We ran HSE on a Be dopant on a Hf site in monoclinic hafnium dioxide (charge -2, Be relaxed off the site, like an interstitial beside a vacancy) and found that its closest Be···O contact distance among O atoms adjacent to Be or to its site before relaxation is 1.52 angstrom, its longitudinal spring constant between beryllium and its nearest oxygen atom among the neighbors of its relaxed and initial positions is 12.8 eV/Å², its 2nd shortest Be–O distance, counting neighbors of Be and of its unrelaxed position is 1.54 angstrom, its longitudinal force constant between Be and the 2nd nearest of the O atoms neighboring it or its starting site is 10.7 eV/Å², its 3rd shortest Be–O distance, counting neighbors of Be and of its unrelaxed position is 1.58 angstrom and its Be–O stretching force constant for the 3rd nearest O among the neighbors of Be and of its initial site is 8.5 eV/Å². We ran transition-state theory on rev-vdW-DF2//r2SCAN+rVV10 on the reaction O-H* + MoCl5 → O-MoCl4* + HCl at a full inhibitor layer of trimethoxy(propyl)silane (bound by Si(nPr)(OMe)3 + H* → SiC5H13O2* + CH4O; 2.0 per nm²) on a-TiO₂ slab with 4.1 surface OH per nm² (1.46 nm² cell, gas at 10 Pa) (remark: not checked against measurements; from a constrained structure, not a true saddle; one patch of a glass that a learned potential made; with estimated vibrations) and found that its activation energy for reaction out of the adsorbed state from the Arrhenius equation at 400 °C is 0.76 eV, its log10 of the surface reaction rate constant relative to the adsorbed state, k in s⁻¹, T = 400 °C is 5.5 and its log10 of the reaction probability at 400 °C is -7.0. We ran RPBE-D3//r2SCAN+rVV10 on HfCl4 adsorbed on graphite(0001) (coverage 0.77 per nm², intact) (remark: not checked against measurements) and found that its adsorption energy E_ads (negative = exothermic) is -0.45 eV. When amorphous In-Ga-Zn-O (In:Ga:Zn = 5:1:6) is calculated with HSE (remark: a learned potential made the glass), the In weight in the highest occupied state is 2 %, the Ga weight in the highest occupied state is 0 %, the Zn weight in the highest occupied state is 15 % and the O weight in the highest occupied state is 83 %. We ran PBEsol ΔSCF on r2SCAN+rVV10 geometries on an S atom (bonded to 2 C, and to Ru and Al of the surface) of intact adsorbed thiophene on bare RuAl(110) (coverage 1.00 per nm²) (remark: its lab check passed, but had no case like this; at best metastable, as a reacted form is lower) and found that its binding energy of the S 2p3/2 photoemission line (zero at the Fermi level, calibrated using one measured line) is 163.19 eV. When MoO2Cl2 adsorbed on a full inhibitor layer of butylamine (bound by BuNH2 → C4H11N*; 1.7 per nm²) on amorphous Si₃N₄ with 4.3×10¹⁴ cm⁻² NH₂ and 4.3×10¹⁴ cm⁻² NH (1.16 nm² cell, gas at 10 Pa) is calculated with transition-state theory on rev-vdW-DF2//r2SCAN+rVV10 (remark: not checked against measurements; one patch of a glass that a learned potential made; the slab has a lower form; with estimated vibrations), the base-10 logarithm of the equilibrium fractional coverage of the intact adsorbate at 400 °C, without reactions is -1.2. When a freestanding ZrO₂ membrane with (110) faces and 4 cation layers, derived from the monoclinic P21/c polymorph (bare) is calculated with r2SCAN+rVV10 (remark: this method missed its lab check), the Δd_1,2/d_bulk (cation layers counted from the surface, average of both surfaces) is -21.8 % and the Δd_2,3/d_bulk (cation layers counted from the surface, average of both surfaces) is 14.9 %. We ran HSE on H_i in a-In-Ga-Zn-O (In:Ga:Zn = 5:1:3) (168-atom sample no. 4, Fermi level at the conduction band minimum, against ½H2) (remark: a learned potential made the glass; not checked against measurements; includes a lasting rearrangement of the glass) and found that its formation energy of the charge -1 defect at its most stable site as an OH group with two electrons trapped alongside is 0.40 eV. When C-doped InP (F-43m, 6.25% of P sites substituted, 1.2×10²¹ cm⁻³) (periodic array of neutral dopants, at the undoped r2SCAN+rVV10 lattice, no spin-orbit coupling) is calculated with HSE06 on r2SCAN geometries (remark: not checked against measurements), the folding-corrected band slope dE/dk at the Fermi surface relative to the undoped band's is 0.98, the spectral weight of the band crossing EF after unfolding is 98 %, the C-projected weight of the band at EF is 5.2 % and the projection of the pristine host band onto the atom the dopant replaces, at the Fermi surface is 4.6 %. When the reaction OH* + H2 → H* + H2O on Mo native oxide, modeled as a-MoO₃ with 4.1 OH/nm² (1.46 nm² cell, gas at 10 Pa) is calculated with transition-state theory on HSE06-D3(BJ)//r2SCAN+rVV10 (remark: r2SCAN+rVV10 missed its lab check on barriers; a higher saddle may lie on the way; a lower path may exist; one patch of a glass that a learned potential made; other bonds change too), the log10 of the net rate per site in s⁻¹ at 150 °C, ignoring competing reactions is -17.9, the log10 of the net rate per site in s⁻¹ at 250 °C, ignoring competing reactions is -13.2, the log10 of the net rate per site in s⁻¹ at 350 °C, ignoring competing reactions is -10.1 and the log10 of the net rate per site in s⁻¹ at 450 °C, ignoring competing reactions is -7.9. When the Σ5 (310)[001] symmetric tilt grain boundary in bcc W is calculated with RPBE (remark: not checked against measurements), the work of separation (W_sep) is 5.03 J m-2. When PEt3 adsorbed on bare Cu(111) (coverage 0.67 per nm², intact) is calculated with r2SCAN+rVV10, the shortest adsorbate–surface P–Cu distance is 2.26 angstrom and the largest P-C bond length change upon adsorption is -0.017 angstrom. We ran HSE06-D3(BJ)//r2SCAN+rVV10 with a ωB97M-V cluster correction on the etch step (*Si)(*SiF)SiF2 + HF(g) → (*Si)SiF3 + *SiHF (HF breaking the Si-Si chain bond; once the site has reacted with 1 F2) on Si(110):F (1 F per top Si) (1.25 nm² cell) (remark: r2SCAN+rVV10 missed its lab check on barriers) and found that its activation energy from the adsorbed state is 1.74 eV, its TS energy relative to isolated reactants is 1.47 eV, its reverse activation barrier is 2.62 eV and its ΔE‡_overall (maximum of Ej − Ei with state j after state i) is 1.74 eV. When the gas-phase protolysis RhCp(CO)2 + N2H4 → Rh(NH2NH)(CO)2 + CpH is calculated with ωB97X-D3(BJ), the d(Rh-C) for the reacting bond of reactant 1 is 2.23 angstrom, the Mayer bond order of the reacting Rh-C bond in the first reactant is 1.68, the Hirshfeld partial charge on the Rh atom of the first reactant is 0.21 e, the length of the reacting H–N bond in the second reactant is 1.02 angstrom and the H–N Mayer bond order in the second reactant (reacting bond) is 0.99. We ran HSE on an Ag interstitial defect in zincblende silicon carbide (with the pure elements as reservoirs) (remark: a lower state may be missing; not checked against measurements) and found that its formation energy ΔEf with the Fermi level at the center of the bandgap is 9.44 eV, its most stable charge state with the Fermi level at midgap is 1 e and its energy of formation for net charge +1 with the electron chemical potential at the VBM is 8.32 eV. We ran HSE on an As interstitial defect in rutile magnesium fluoride (P4₂/mnm, #136) (remark: a lower state may be missing; the host's gap may be too narrow; this method missed its lab check) and found that its (+3/+2) thermodynamic transition level above the valence band edge is 3.45 eV, its (+3/+2) thermodynamic transition level below the conduction band edge is 6.02 eV, its (+2/+1) thermodynamic transition level above the valence band edge is 4.57 eV, its (+2/+1) thermodynamic transition level below the conduction band edge is 4.89 eV, its (+1/0) thermodynamic transition level above the valence band edge is 6.38 eV and its (+1/0) thermodynamic transition level below the conduction band edge is 3.09 eV. When the splitting of adsorbed SiHI into adsorbed SiI and one hydrogen adatom on the silicon-terminated (101̄1) plane of hexagonal MoSi₂ is calculated with optB88-vdW//rev-vdW-DF2 (remark: not checked against measurements; the surface itself rearranges), the energy change of the surface reaction, each species adsorbed on its own is -0.34 eV. We ran rev-vdW-DF2 on Ru(tmm)(CO)3 adsorbed on Ru(0001) precovered with 3.1 tmm per nm² (1.59 nm² cell, tmm: trimethylenemethane) and found that its longest Ru–C bond in the adsorbed species is 2.26 angstrom, its maximum C–C bond distance in the adsorbate is 1.44 angstrom and its C–O bond length in the adsorbate is 1.15 angstrom. When the reaction Al(CH3CH(CH2)CH3)* → Al* + CH3CH(CH2)CH3* on Al/Sc-terminated Al3Sc(111) is calculated with RPBE//rev-vdW-DF2 (remark: this method puts whole depositions too far uphill), the energy change of the surface reaction, each species adsorbed on its own is 0.59 eV. We ran RPBE on indium(III) phosphide (F4̄3m, #216) (under a constant hydrostatic pressure of 8 GPa, in tension along [100], other stresses relaxed, stress and strain counted from the hydrostatic state) and found that its true stress at 1% tensile strain is 0.54 GPa, its true stress at 2.5% tensile strain is 1.40 GPa, its true stress at 5% tensile strain is 2.99 GPa, its true stress at 7.5% tensile strain is 4.77 GPa, its true stress at 10% tensile strain is 6.69 GPa and its true stress at 12.5% tensile strain is 8.73 GPa. When F⁻ attack on a Ge(OH)₂F-SiH₃ cluster representing SiGe with Ge–Si bond rupture in aqueous medium (3 further explicit waters, etchant at 1 mol/L, associative path) is calculated with r2SCAN-D4/SMD//B3LYP-D4 (remark: this method missed its lab check; the change with temperature is unreliable; B3LYP-D4 and ωB97M-V disagree, so the saddle may be misplaced; ωB97M-V's barriers for Ge and SiGe are far above those from measured etch rates), the log10(k_Eyring/s⁻¹) per bond at 80 °C with 1 mol/L etchant is -10.3. We ran LAK ΔSCF on r2SCAN geometries on an O atom (neighbours Ga at 1.89 Å (which has 5 O), Ga at 1.90 Å (4 O), Ga at 1.93 Å (4 O); 3.84 Å from the defect) at an O vacancy (charge +2; the missing O was bonded to 3 Ga; nearest metals Ga at 1.7 Å, Ga at 2.0 Å, Ga at 2.0 Å, Ga at 3.0 Å and Ga at 3.5 Å) in Ga₂O₃ with an amorphous structure (remark: not checked against measurements; a learned potential made the glass; includes a lasting rearrangement of the glass; without the cell's charged background, about 0.2 eV higher per unit of positive charge) and found that its O 1s core-level binding energy shift relative to the O average in the defect-free film is 0.60 eV. We ran r²SCAN on an O atom (bonded to 4 In; 3.70 Å from the defect) at interstitial H (charge -1; as a hydroxyl; nearest metals In at 2.4 Å, In at 2.5 Å, In at 2.6 Å, In at 2.7 Å and In at 2.9 Å) in amorphous In-Ga-Zn oxide (In:Ga:Zn = 10:1:1) (remark: such values missed their lab check; a learned potential made the glass; the structure isn't a minimum in HSE06; it may ionize in a larger cell; metals trap two of the electrons, and in HSE06 such forms are almost never as stable as charge +1; includes a lasting rearrangement of the glass) and found that its ¹⁷O quadrupolar coupling constant C_Q is 2.45 MHz and its asymmetry parameter η of the electric field gradient tensor is 0.68. When the reaction MoO2Cl2 → MoO2Cl* + Cl* at a full inhibitor layer of hexanethiol (bound by HexSH → C6H13* + S* + ½ H2; 2.6 per nm²) on Mo(110) (clean surface) (1.54 nm² cell) is calculated with r2SCAN+rVV10 (remark: not checked against measurements; a higher saddle may lie on the way; from a constrained structure, not a true saddle; the inhibitors move aside, over an unknown barrier), the ETS relative to the separated reactants is -2.27 eV and the activation barrier from the adsorbed state is 0.23 eV. When an O atom (bonded to 2 In and 1 Zn; 3.86 Å from the defect) at an O vacancy holding one H (charge +1; as H on metal; the missing O was bonded to 1 In, 1 Ga and 2 Zn; nearest metals Zn at 1.6 Å, In at 2.0 Å, Ga at 2.5 Å, Zn at 3.1 Å and Zn at 3.3 Å) in amorphous In-Ga-Zn oxide (In:Ga:Zn = 1:1:2) is calculated with r²SCAN (remark: such values missed their lab check; a learned potential made the glass; includes a lasting rearrangement of the glass), the ¹⁷O quadrupolar coupling constant C_Q is 4.33 MHz and the asymmetry parameter η of the electric field gradient tensor is 0.17. When the gas-phase dissociation InH2(OEt)⁻ → InH(OEt)⁻ + H is calculated with ωB97M-V//ωB97X-D3(BJ) (remark: not checked against measurements), the 0 K dissociation energy is 1.81 eV. When PtBaAs₂ (Cmcm, #63) (r2SCAN structure, axes c < a < b) is calculated with HSE, the ballistic conductance per unit area across the (001) plane is 0.394 ×10¹⁵ S/m², the ballistic conductance per unit area across the (100) plane is 0.352 ×10¹⁵ S/m², the ballistic conductance per unit area across the (010) plane is 0.174 ×10¹⁵ S/m², the ballistic conductance per unit area across the (110) plane is 0.345 ×10¹⁵ S/m², the ballistic conductance per unit area across the (101) plane is 0.401 ×10¹⁵ S/m² and the ballistic conductance per unit area across the (011) plane is 0.387 ×10¹⁵ S/m². When a S dopant on an O site in wurtzite beryllia is calculated with DD-RSH-CAM (remark: the carriers may be the host's own; a charge may not be stable; the host's gap may be too wide), the (+4/+2) thermodynamic transition level above the valence band edge is 1.94 eV and the (+4/+2) thermodynamic transition level below the conduction band edge is 9.73 eV. When the recoil ejection of Al from the surface of bare Al(111) (kick 50° from the outward normal at a random open azimuth to the Al atom, which has 9 Al-Al bonds to the surface and is outermost, 0.83 nm² cell at 0 K, one trajectory after a recoil of 6.658 eV) is calculated with r2SCAN molecular dynamics, the net potential-energy increase ΔEp after 81.51 fs is 3.90 eV, the net potential-energy increase ΔEp after 98.33 fs is 4.18 eV, the net potential-energy increase ΔEp after 119.93 fs is 4.43 eV and the net potential-energy increase ΔEp after 143.37 fs is 4.64 eV. We ran B2GP-PLYP-D3(BJ)//ωB97X-D3(BJ) on the gas-phase dissociative electron attachment e⁻ + AsH(NMe2) → As(NMe2) + H⁻ (remark: not checked against measurements; a ground state's spin is unsure) and found that its thermochemical threshold Eth(0 K) is 2.33 eV. When the reaction Al* + 3 F* + H(Me2amd)(g) → Al vacancy + AlF2(Me2amd)(g) + HF(g) (Me2amd = N,N'-dimethylacetamidinate) at a top Al atom (originally bonded to 5 F) on (112̄0) face of alpha-AlF₃ (1.39 nm² cell) is calculated with ωB97M-V//r2SCAN+rVV10 (remark: r2SCAN+rVV10 missed its lab check on which materials etch), the energy change of the overall reaction per etched atom is 3.66 eV. We ran rev-vdW-DF2 on the reaction AlH(CH3)2Cl* → Al(CH3)2Cl* + H* on Al/Rh-terminated RhAl(110) (remark: this method missed its lab check; a bond is so stretched that an adsorbate may be little more than its pieces) and found that its Ea from the adsorbed reactant is 0.01 eV.